An In atom (with a share of the trapped electrons; neighbours O at 2.06, 2.08, 2.19 and 2.52 Å; nearest metal In at 2.77 Å; 2.0 Å from the defect) at an O vacancy holding one H (charge -1; as H on metal; the missing O was bonded to 4 In; nearest metals In at 1.9 Å, In at 2.0 Å, In at 2.3 Å, In at 2.9 Å and Zn at 3.7 Å) in amorphous In-Zn-O with In:Zn = 5:1 was studied in LAK on r2SCAN geometries (remark: such values missed their lab check, which had only other elements; a learned potential made the glass; it may ionize in a larger cell; metals trap two of the electrons, and in HSE06 such forms are almost never as stable as charge +1), where its ¹¹⁵In quadrupolar coupling constant C_Q equals -233 MHz and its ηQ equals 0.87.
Within r²SCAN, a tantalum substitutional on hafnium paired with a scandium substitutional on hafnium in ordered Hf0.5Zr0.5O2 [Pc] (ordered phase of the alloy, minimum-energy defect configuration at each q) (remark: the supercell may bias an open shell's anisotropy; not checked against measurements) is found to have a linear strain dependence of the formation energy under in-plane biaxial tension on (001), defect charge +1, Fermi level pinned at the valence band edge of 73 meV/% and a first derivative of the defect formation energy with respect to tensile strain, [100] uniaxial stress, q = +1, Fermi level pinned at the top of the valence band of 25 meV/%.
An O atom (neighbours Ga at 1.88 Å (which has 4 O), Ga at 2.02 Å (5 O), In at 2.29 Å (5 O), In at 2.39 Å (6 O)) in a-InGaZnO (In:Ga:Zn = 3:2:1) (melt-quench model no. 4, without defects) was studied in r²SCAN (remark: not checked against measurements; a learned potential made the glass), where its ΔEB(O 1s, initial state) with respect to the pristine-film O average equals 0.45 eV.
Within r²SCAN, tetragonal (P42/nmc) HfO2:Sc,H with Sc at a cation-site fraction of 6.25% and H at an anion-site fraction of 3.12% (fully relaxed, single Hf30Sc2O62H2 SQS) (remark: the same calculation in r2SCAN+rVV10 missed its lab check; the cell is held, and may deform if free) is found to have a mean static relative permittivity at constant strain of 60.6, a minimum principal static dielectric constant (clamped, constant strain) of 18.0, a middle principal static relative permittivity at fixed strain of 63.8 and a maximum principal static dielectric constant, strain-clamped of 100.1.
Within ωB97M-V/C-PCM//B3LYP-D4, the aqueous cleavage of the Si-H bond of Si-H on the dimer of a nine-atom cage cut from Si(100) and capped with H (a cluster model of silicon) by water (helped by NH3) (3 further explicit waters, etchant at 1 mol/L, associative path) (remark: this method missed its lab check; the change with temperature is unreliable) is found to have a log10 of the per-bond transition state theory rate in s⁻¹ at 80 °C in 1 M etchant of -5.0.
The ligand transfer F* + Hhfac → hfac* + HF, which hands hfac to a top Al atom (originally bonded to 6 F) on 6-fold site of α-AlF3(01-12) (cell area 1.92 nm²) was studied in ωB97M-V//r2SCAN+rVV10 (remark: not checked against measurements), where its lowest bound-state energy found, referenced to the separated reactants equals -2.56 eV and its reaction energy from the most strongly bound state found to the separated products equals 1.52 eV.
Within r2SCAN+rVV10, non-centrosymmetric orthorhombic Pca21 ZrO2 co-substituted with N on 3.12% of the anion positions and F on 3.12% of the anion positions (σ = 0, Zr32O60N2F2 cell, lowest unconstrained +P → −P path found for 32 f.u.) (remark: not checked against measurements; its saddle is one of uniform reversal) is found to have a barrier height for polarization switching of 42.9 meV per formula unit.
a Mg_Ga substituent at a Ga dangling-bond site with three N back-bonds near the SiO2/polar-Al0.25Ga0.75N interfaces (0.6 Å into Al0.25Ga0.75N from its metal-face (0001) plane, which forms interface 1 with SiO2) was studied in HSE (remark: one site in one model), where its net spin magnetic moment in charge state +1 equals 1 μB, its shortest interatomic distance from the Mg atom to a bonded neighbour, O, charge state +1 equals 2.058 Å, its IAO charge of the Mg atom, charge state +1 equals 1.66 e and its maximum Hirshfeld spin moment on a single atom (N), charge state +1 equals 0.73 μB.
a missing arsenic atom near the interface of In0.5Ga0.5As coherently grown on InP(001) (0.8 Å from interface 1 on the In0.5Ga0.5As side, at a site with 1 Ga and 3 In nearest neighbours) was studied in HSE (remark: one site in one model; one charge is only metastable; not converged with the cell's size; this method missed its lab check; includes rebonding), where its vertical charge transition level above the In0.5Ga0.5As VBM (charge -2 → -3) equals 1.31 eV, its E_relax after vertical transition (-2 → -3) equals 0.08 eV, its vertical charge transition level above the In0.5Ga0.5As VBM (charge -3 → -2) equals 0.88 eV, its E_relax after vertical transition (-3 → -2) equals 0.36 eV and its ΔQ = (Σ mi ΔR_i²)^½ between charge states -2 and -3 equals 14.9 amu^½ Å.
the gas-phase protolysis SiH2I2 + (CH3)3CNH2 → SiH2INHC(CH3)3 + HI was studied in PBE0-D3(BJ)//ωB97X-D3(BJ) (remark: the same calculation in ωB97M-V missed its lab check on activation energies; the saddle lies below the separated products), where its H(TS) − H(separated reactants) at 298 K on the singlet (S = 0) surface equals -10.6 kJ mol⁻¹.
the cleavage of the Si–O bond by H2O2 (O–O bond retained) in water for the SiF3-OSi(OH)3 cluster model of SiO2 (3 additional explicit H₂O, etchant at 1 mol L⁻¹, associative reaction path) was studied in B3LYP-D4/C-PCM (remark: this method missed its lab check), where its Gibbs energy change at 25 °C on going from the structure at the foot of the ωB97M-V barrier to the one at its top equals 52.0 kJ mol⁻¹.
Within r2SCAN molecular dynamics, the recoil ejection of OH from the surface of HF-dosed clean amorphous HfO2, 2.5 HF/nm² (OH with 3 O-Hf bonds to the surface given 8.592 eV of translational energy straight out along the normal, its O starting 1.76 Å under the highest atom, single run in a 1.19 nm² cell at 0 K) (remark: a learned potential made the glass) is found to have a perpendicular kinetic energy E⊥ of OH at 5.58 fs of 7.40 eV, a perpendicular kinetic energy E⊥ of OH at 11.76 fs of 5.32 eV, a perpendicular kinetic energy E⊥ of OH at 19.24 fs of 3.46 eV, a perpendicular kinetic energy E⊥ of OH at 27.98 fs of 2.31 eV, a perpendicular kinetic energy E⊥ of OH at 36.98 fs of 1.74 eV and a perpendicular kinetic energy E⊥ of OH at 48.85 fs of 1.44 eV.
Within r²SCAN, an extra Ba atom in porous organosilicate glass (SiCOH) with two methyl groups to three Si (charge +2, mean over cells) (remark: the glass is a bond-switching model) is found to have a Bader charge of Ba at the transition state of migration of 1.75 e, a total magnetic moment at the transition state of migration of 0.0 μB, a NN distance of Ba (migration transition state, TS) of 2.61 Å and a strain energy of the amorphous host at the migration saddle point of 1.22 eV.
A titanium substitutional on boron in cubic boron arsenide [F-43m] (chemical potentials referenced to the elemental phases) was studied in HSE (remark: a hybrid suits this metal reservoir poorly; not checked against measurements), where its favoured charge state with the Fermi energy at the middle of the band gap equals 0.00 e and its defect formation energy at the valence band maximum (q = -1) equals 4.12 eV.
Within r2SCAN+rVV10, a single Bi adatom supported on a MoSe2 monolayer sheet (remark: this method missed its lab check on barriers) is found to have a lowest-barrier direction's hop activation energy of 0.024 eV.
the gas-phase protolysis BCl3 + CH3SH → BCl2SCH3 + HCl was studied in transition-state theory with Eckart tunneling on PW6B95-D3(BJ)//ωB97X-D3(BJ) (remark: the same calculation in ωB97M-V missed its lab check on rates), where its log10 k at 100 °C (high-pressure limit, k in cm³ molecule⁻¹ s⁻¹) equals -22.9, its log10 k at 200 °C (high-pressure limit, k in cm³ molecule⁻¹ s⁻¹) equals -21.0, its log10 k at 300 °C (high-pressure limit, k in cm³ molecule⁻¹ s⁻¹) equals -19.8 and its log10 k at 400 °C (high-pressure limit, k in cm³ molecule⁻¹ s⁻¹) equals -18.8.
AlFI(a) → AlI(a) + F(a) on the Al-terminated (100) face of NiAl was studied in rev-vdW-DF2 (remark: this method puts whole depositions too far uphill), where its energy of reaction with all species adsorbed separately equals -0.42 eV.
Within r²SCAN, an added Ir atom in CoSi2 [Fm-3m] (having taken the site of one Co, which it pushed off) is found to have a q_Bader(Ir) of -2.65 e, a magnetic moment on the Ir atom of 0 μB, a relaxation volume of 10.8 Å^3 and a shortest iridium-silicon distance of 2.42 Å.
Within r2SCAN ΔSCF on r2SCAN+rVV10 geometries, a C atom (in C5HF4O2; bonded to 2 F and C; one of 2 alike) of reacted hexafluoroacetylacetone (enol) (split into C5HF4O2 (on Ti), 2 × F (on Ti) and H (on Ti)) on bare (0001)-oriented titanium surface (surface coverage 0.84 nm⁻²) (remark: its lab check passed, but had no case like this; other products may be lower) is found to have a C 1s BE (vs. EF, one-point calibration to experiment) of 288.40 eV.
Within PBEsol ΔSCF on r2SCAN+rVV10 geometries, a Ru atom (bonded to 6 C, and to 4 Mo of the surface) of intact adsorbed Ru(EtCp)2 on bare (110)-oriented molybdenum surface (surface coverage 0.89 nm⁻²) (remark: not checked against measurements; partly dissociated, with a bond stretched by over 18%; less sure for a transition metal in a compound) is found to have a core-level Ru 3d5/2 binding-energy shift (relative to Ru bonded to 10 C in gaseous Ru(EtCp)2, after adding the adsorbate-free surface's work function) of -0.81 eV.
Within DD-PBE0 on HSE06 geometries, a scandium substitutional on silicon paired with a boron substitutional on silicon in 4H-silicon carbide (4H polytype, charge -1, spin 1/2, on the hexagonal site of Si and the quasi-cubic site of Si, about Cs symmetry, nucleus: Sc with 5 C at 2.09 to 2.81 Å, part of the defect, 2.15 Å from the atom with the most spin) (remark: transition-metal guests' couplings missed their lab check) is found to have an a_iso(⁴⁵Sc) of 81.4 MHz and an axial anisotropic part b of the scandium-45 hyperfine tensor (A∥ = a + 2b) of 31.0 MHz.
Hf on Al's site in theta-Al2O3 [C2/m] (charge 0, spin 1/2, on the Al site with 6 O at a mean 1.93 Å, about Cs symmetry, nucleus: Al with 4 O at 1.76 to 1.79 Å, 3.0 Å from the atom with the most spin, mean of 2 alike) was studied in DD-PBE0 on HSE06 geometries (remark: the isotropic part lacks core polarization), where its ²⁷Al Fermi contact coupling A_iso equals 8.24 MHz and its ²⁷Al dipolar hyperfine coupling b (A∥ = a_iso + 2b) equals 5.43 MHz.
An indium substitutional on gallium paired with a fluorine substitutional on nitrogen in gallium(III) nitride (charge +1, spin 1/2, about Cs symmetry, nucleus: Ga with 3 N at 1.90 to 1.91 Å and 1 F at 2.10 Å, 3.33 Å from the atom with the most spin, mean of 2 alike) was studied in HSE (remark: this charge is never the stable one), where its ⁶⁹Ga quadrupolar coupling constant CQ equals 77.4 MHz, its quadrupolar asymmetry parameter ηQ equals 0.05, its Voronoi atomic spin population ρ equals 0.044 electrons, its integrated s spin density inside the atomic PAW sphere equals 0.003 electrons, its local p-channel spin population (PAW-sphere projection) equals 0.015 electrons and its d-orbital spin population in the atom's PAW sphere equals 0.002 electrons.
Within LC-ωPBE-D3(BJ)/SMD//B3LYP-D4, the aqueous cleavage of the Ti-O bond of Ti(OH)3-OTi(OH)3 (a cluster model of TiO2) by acid hydrolysis with H3O⁺ (3 further explicit waters, etchant at 1 mol/L, hydrolysis) (remark: this method missed its lab check; includes the metal's uptake of water; the metal may hold too few waters; forms with a further bridge, which can be much lower, were left out) is found to have a G_rel of the reactant complex (RC) at 25 °C, with the infinitely separated reactants set to zero of -8.5 kJ mol⁻¹, a Gibbs energy of the activated complex for titanium–oxygen bond rupture minus that of the isolated reactants at 25 °C of 24.3 kJ mol⁻¹ and a relative Gibbs energy of the post-reaction complex (25 °C, separated reactants as zero) of 13.7 kJ mol⁻¹.
Within r²SCAN, a Ga atom (bonded to 4 O; 3.53 Å from the defect) (the lower in coupling of 2 such) at an O vacancy with one H 2.4 Å away (charge -1; as H on metal; the missing O was bonded to 1 Ga and 2 Zn; the metals nearest to the vacant site are Ga at 1.4 Å, Zn at 1.6 Å, Zn at 1.7 Å, Ga at 3.3 Å and Ga at 3.4 Å) in amorphous Ga-Zn-O with Ga:Zn = 1:1 (remark: such values missed their lab check; a learned potential made the glass; metals trap two of the electrons) is found to have a gallium-71 quadrupolar coupling C_Q of -13.4 MHz and a ηQ of 0.33.
Within HSE, an O vacancy near the interface of an Al2O3 and SiO2 bilayer on Si(001), Al2O3 outermost (depth 0.9 Å in a-SiO2 from interface 4, the lower face of Si(001), with 2 Si nearest neighbours) (remark: one site in one model; a metastable level; includes a wider rearrangement of the stack; not converged with the cell's size; this method missed its lab check) is found to have an ε(+2/+1) − E_VBM, Si of 0.32 eV, a distance of the (+2/+1) trap level below EC of Si of 0.81 eV, a +2/+1 CTL referenced to the VBM of amorphous Al2O3 of 3.49 eV, a CTL (+2/+1) depth below the a-Al2O3 CBM of 1.95 eV, a +2/+1 CTL referenced to the VBM of amorphous SiO2 of 3.97 eV and a CTL (+2/+1) depth below the a-SiO2 CBM of 3.50 eV.
An ordered monolayer of the alkyne C12H5F17 (R-C≡CH → RCC* + ½ H2, R = 1H,1H,2H,2H-perfluorodecyl) on bare Ta(110) (3.72 molecules per nm², 2 per cell) was studied in rev-vdW-DF2 (remark: this kind of calculation missed its lab check; such changes were mostly too negative), where its ΔΦ equals 0.82 eV.
Within r²SCAN, an O atom (bonded to 1 In, 1 Ga and 1 Zn; 3.85 Å from the defect) at an O vacancy (charge 0; the missing O was bonded to 4 In; nearest metals In at 1.8 Å, In at 1.9 Å, In at 2.3 Å, In at 2.8 Å and Zn at 3.8 Å) in amorphous In-Ga-Zn oxide (In:Ga:Zn = 3:1:1) (remark: not checked against measurements; a learned potential made the glass; the structure isn't a minimum in HSE06; includes a lasting rearrangement of the glass; with the core hole its sign may differ) is found to have a ΔEB(O 1s, initial state) with respect to the pristine-film O average of -0.56 eV and an O 1s binding energy shift without final-state effects, relative to the same atom in the absence of the defect of -0.36 eV.
the reaction HCOOH* → CHOH* + O* on Ru(0001) precovered with 1.3 dmpd per nm² (1.59 nm² cell, dmpd: 2,4-dimethylpentadienyl) was studied in rev-vdW-DF2 (remark: this method missed its lab check on clean surfaces' barriers; any barrier to entering the layer is left out), where its TS energy vs. gas-phase reactant equals -0.16 eV.
The reaction O-H* + O-POCl2* → (O)2POCl* + HCl (later ligand exchange; following O-H* + POCl3 → O-POCl2* + HCl; the grafted P is bonded to one O of the surface) on amorphous SiO2 with 4.1 OH per nm² (1.45 nm² cell) was studied in rev-vdW-DF2//r2SCAN+rVV10 (remark: not checked against measurements; one patch of a glass that a learned potential made), where its reaction energy ΔEr to the isolated products equals 0.31 eV, its best-site reaction energy, products separated equals 0.22 eV, its reaction energy ΔE before by-product desorption, products adsorbed equals 0.08 eV and its energy required to desorb the gaseous product equals 0.23 eV.
Within r²SCAN, an additional gold atom in the amorphous WSi2 matrix (inserted into the largest voids, then relaxed, average over sites) (remark: a learned potential made the glass) is found to have a Bader partial charge of gold at rest, not at the saddle point of -0.91 e, an atoms-in-molecules (AIM) volume of Au at its stable site of 19.9 Å^3, a local magnetic moment of Au in the relaxed position of 0 μB and a nearest-neighbor distance of Au in the relaxed structure of 2.44 Å.
The boron self-interstitial in c-boron nitride (charge -1, Cs but nearly C2v symmetry, local vibrational mode: the highest of 3, mainly a stretch of N-B) was studied in PBEsol at r2SCAN's lattice, where its ω_harm equals 1662 cm-1.